Simulation summary

Calculations on a native O interstitial in alpha-Al2O3 (space group R-3c) (spin-polarized, total moment 1 μB at charge state -1 and 0 μB at charge state -2) with DD-r²SCAN (remark: one charge is never the lowest (negative U); such values missed their lab check) yield a relaxation energy in charge state -1, from the equilibrium geometry of charge state -2 of 3.05 eV, a Huang–Rhys factor in charge state -1, starting from the geometry of charge state -2 of 62, a 1D effective phonon energy ħΩ, charge -1, -1/-2 CCD of 46 meV, a relaxation energy in charge state -2, from the equilibrium geometry of charge state -1 of 3.23 eV, a Huang–Rhys factor in charge state -2, starting from the geometry of charge state -1 of 59 and a 1D effective phonon energy ħΩ, charge -2, -1/-2 CCD of 51 meV. With PBEsol on r²SCAN geometries, we obtain for Li diffusing by the vacancy mechanism in cubic CoSi2 (space group Fm-3m) (substituting for Si, as a complex with a vacant Si site) (remark: not checked against measurements) a vacancy–solute binding energy, positive for attraction of 0.12 eV. Calculations on a Ga atom (bonded to 4 O; 3.58 Å from the defect) at an O vacancy (charge +2; the missing O was bonded to 1 In, 1 Ga and 2 Zn; nearest metals Zn at 2.1 Å, In at 2.2 Å, Zn at 2.3 Å, Ga at 2.6 Å and Ga at 3.6 Å) in melt-quenched amorphous InGaZnO4 (quench rate 3 K/ps) with HSE06 on r²SCAN geometries (remark: such values missed their lab check; a learned potential made the glass; includes a lasting rearrangement of the glass) yield a quadrupole interaction constant C_Q of the ⁷¹Ga nucleus of -6.7 MHz. Calculations on a free pair of neutral tin and hafnium atoms (b = 0 trajectory on the lowest electronic state found, as a function of relative translational energy) with scalar-relativistic LDA (remark: not checked against measurements) yield an internuclear separation at closest approach for E = 300 eV of 0.975 Å, an internuclear separation at closest approach for E = 1000 eV of 0.733 Å and an internuclear separation at closest approach for E = 3000 eV of 0.540 Å. With RPBE, we obtain for O at the Se position in 2H-WSe2 (2H polytype, at the measured lattice, charge 0, C3v symmetry, local vibrational mode: the 3rd highest of 3, mostly of atoms other than the defect's O, in a phonon gap) (remark: its lab check passed, but had no case like this) a harmonic vibrational wavenumber of 152 cm-1. Calculations on the reaction Pt(Cp)* + H* → Pt* + CpH* on Si-terminated PtSi(011) (axes b < a < c) with optB88-vdW//rev-vdW-DF2 (remark: this method puts whole depositions too far uphill) yield a ΔE_rxn (species adsorbed separately) of 0.02 eV. Calculations on e + SiClBr → Cl + SiBr+ + 2e (dissociative ionization, gas phase) with CCSD(T)//ωB97X-D3(BJ) (remark: not checked against measurements) yield a thermodynamic threshold energy at 0 K of 11.61 eV. Calculations on Ge on Si's site next to interstitial H in 4H-SiC (space group P63mc) (4H polytype, charge +1, on the Si site with 4 C at 1.89 to 1.90 Å, atom: Si with 4 C at 1.84 to 2.03 Å, 1.8 Å from the defect) with HSE06 ΔSCF on r²SCAN geometries (remark: such values missed their lab check; the frozen core may make Si's shifts 10 to 20% too large) yield a Si 2p XPS chemical shift vs. the equivalent site in the defect-free crystal of 0.98 eV and a Si 2p XPS chemical shift vs. the mean of all silicon sites in the defect-free crystal of 0.96 eV. Calculations on Pd at the metal/ceramic-type coincidence boundary joining Cu(111) to the Si-terminated (111) face of 3C-SiC (1 solute per 0.72 nm², 13:9 surface unit cell match, twist angle 13.9°, SiC strain -1.4% and -1.4%) with RPBE (remark: not checked against measurements; an idealized interface, with no sites tried inside the SiC) yield an energy change on moving the solute from a substitutional site in bulk Cu to the most stable segregation site of -0.26 eV. With r²SCAN+rVV10//rev-vdW-DF2, we obtain for the reaction Rh(C2H4)2(Cp)* + H* → Rh(C2H4)2* + CpH* on Si-terminated MnP-type RhSi(011) (axes b < a < c) (remark: this method puts whole depositions too far uphill) a ΔE_rxn (species adsorbed separately) of -2.30 eV. Calculations on Ti(NH2)Cl2* dissociation into TiCl2* and NH2* on the N/Ti-terminated TiN(100) surface with optB88-vdW//rev-vdW-DF2 (remark: this method puts whole depositions too far uphill) yield a ΔE_rxn (species adsorbed separately) of 1.10 eV. Calculations on the reaction Si-H* + SiH3(NiPr2) → Si-SiH3* + HNiPr2 (ligand exchange on a hydrogen-ended surface) on Si(111), with one H on each top Si atom (1.15 nm² cell) with rev-vdW-DF2//r²SCAN+rVV10 (remark: not checked against measurements; a lower path may exist) yield an Ea (from the adsorbed state) of 0.98 eV, a transition-state energy relative to the separated reactants of 0.54 eV, an activation barrier for the reverse reaction, starting from the adsorbed products of 0.92 eV and an overall activation energy (maximum energy increase from any state to any later state, including desorption) of 0.98 eV. With r²SCAN, we obtain for R3m InGaZnO4 with 25% of the In atoms replaced by Ti (3.1×10²¹ cm⁻³) (layered Ga/Zn ordering, periodically repeated neutral impurities, r2SCAN lattice of the pure host crystal, spin-orbit coupling not included) (remark: not checked against measurements; dopant states pin the Fermi level, so the carrier count is an estimate) a mean energy of the second-lowest majority-spin Ti d level in the conduction band (above the valence band edge) of 3.46 eV, a bottom of the second-lowest majority-spin Ti d level in the conduction band (above the valence band edge) of 3.27 eV, a top of the second-lowest majority-spin Ti d level in the conduction band (above the valence band edge) of 3.57 eV, a filling of the second-lowest majority-spin Ti d level in the conduction band of 0.0 % and a share on Ti of the second-lowest majority-spin Ti d level in the conduction band of 78 %. Calculations on Si-O scission by HF2⁻ (aqueous, HSQ cluster model SiH2(OH)-OSiH3) (3 additional explicit water molecules, 1 M etchant, associative mechanism) with r²SCAN-D4/SMD//B3LYP-D4 (remark: this method missed its lab check; no saddle was found, so a constrained structure stands in for it) yield a Gibbs free energy of TS2 (Si–O bond cleavage with H transfer) relative to the separated reactants at 25 °C of 35.3 kJ/mol. With LDA on r²SCAN+rVV10 geometries, we obtain for a free-standing (101) film of 3 cation layers cut from tetragonal (P42/nmc) Hf0.5Zr0.5O2 (indexed on a 3.6 × 3.6 × 5.2 Å cell, Hf and Zr in alternate planes, with 4 × (O replaced by 2 F) on each face per 45 Å² cell) (remark: not checked against measurements; the film left that phase as it relaxed, and what it became depends on the search; the phase may yet survive in DFT) a surface excess energy per unit area, averaged over the top and bottom surfaces and referenced to the crystal and free HF and H2O at 0 K of -1.097 J/m^2, a ΔE vs. bulk m-phase (P21/c) and free HF and H2O at 0 K of -429.6 meV per cation, a reaction energy ΔEr of the pristine film with HF, releasing H2O, per O replaced by 2 F (negative if favourable) of -1.782 eV and an absolute vacuum-level difference between the two surfaces of 0.82 eV. With r²SCAN+rVV10, we obtain for Mg-doped layered hexagonal ZnO (16.7% of cation sites, layers held flat) (Zn40Mg8O48 SQS supercell, one configuration, coherent with wurtzite (0001) at -3% biaxial strain) a V per cation of 23.14 Å³, a lattice constant ratio (c/a) of 1.735 and an in-plane film stress, averaged over the two in-plane directions (tensile > 0) of -15.4 GPa. With harmonic transition-state theory on RPBE//rev-vdW-DF2, we obtain for the reaction Mo((CH3)3CN)(N(CH3)2)* → Mo(N(CH3)2)* + (CH3)3CN* on Si-terminated tetragonal MoSi2(112) (remark: an earlier saddle may be higher; the saddle is mainly another motion than the bond's breaking) a log10 of the forward rate constant in s⁻¹ at 200 °C of -3.6, a log10 of the forward rate constant in s⁻¹ at 300 °C of -0.9, a log10 of the forward rate constant in s⁻¹ at 400 °C of 1.1 and a log10 of the reverse reaction rate per site in s⁻¹ at unit coverages and 300 °C of 1.9. With scalar-relativistic r²SCAN, we obtain for an isolated pair of neutral S and Os atoms (lowest electronic state found, spin-unrestricted) a total spin squared ⟨S²⟩ at an interatomic distance of 1.3 Å of 0.00, a total spin squared ⟨S²⟩ at an interatomic distance of 1.4 Å of 0.00, a total spin squared ⟨S²⟩ at an interatomic distance of 1.5 Å of 0.00, a total spin squared ⟨S²⟩ at an interatomic distance of 1.6 Å of 0.00, a total spin squared ⟨S²⟩ at an interatomic distance of 1.8 Å of 2.02 and a total spin squared ⟨S²⟩ at an interatomic distance of 2 Å of 6.04. Calculations on the TS for the gas-phase reaction of H2O with SiF(OSiH3)3 to give HF and Si(OH)(OSiH3)3 (singlet path; second reactant: a molecular model of a fluoride; surface modeled: silica) with ωB97X-D3(BJ) yield a modulus of the imaginary frequency ω‡ of 487 cm-1 and a q_Hirshfeld (first reactant fragment) of 0.24 e. With optB88-vdW//r²SCAN+rVV10, we obtain for the reaction HfI4 → HfI3* + I* on clean (111) facet of Cu (supercell area of 0.88 nm²) (remark: not checked against measurements) a reaction energy to the adsorbed products, relative to the separated reactants of -2.14 eV. With RPBE//PBE0-D3(BJ), we obtain for the gas-phase reaction WOF4 → WF4 + O (remark: not checked against measurements) an enthalpy of reaction at 298 K of 709.6 kJ/mol. Calculations on Ir at the Zr position in tetragonal ZrSiO4 (space group I4_1/amd) with r²SCAN with HSE06 band edges (remark: such peaks were too low in GaN) yield a photoluminescence peak energy for radiative recombination of a conduction-band electron with the defect in charge state 0 of 2.98 eV. Calculations on the dissociation of adsorbed SiHF into adsorbed SiH and F on the Si-terminated (111) surface of C54-phase TiSi2 with 17.6 preadsorbed Si atoms per nm² (A = 1.36 nm²) with harmonic transition-state theory on RPBE//rev-vdW-DF2 (remark: the surface itself rearranges; the layer rearranges into a lower form than its reference; the layer has a lower arrangement that the search missed; the search may have missed a lower arrangement of the layer) yield a log10 of the forward rate constant in s⁻¹ at 200 °C of -2.7, a log10 of the forward rate constant in s⁻¹ at 300 °C of 0.0 and a log10 of the forward rate constant in s⁻¹ at 400 °C of 1.9. Calculations on F at the O position complexed with a Si-site vacancy in sinoite (Si2N2O) (ground-state configuration in each charge state) with DD-r²SCAN (remark: the supercell may bias an open shell's anisotropy; not checked against measurements) yield a lowest eigenvalue of the elastic dipole tensor in charge state -2, with the Fermi level at the VBM (positive for lattice expansion) of 3.4 eV, a middle eigenvalue of the elastic dipole tensor, charge state -2, EF at the valence band maximum (positive for lattice expansion) of 8.3 eV and a largest elastic dipole eigenvalue at charge -2, Fermi energy at the valence-band maximum (positive if the lattice expands) of 12.5 eV.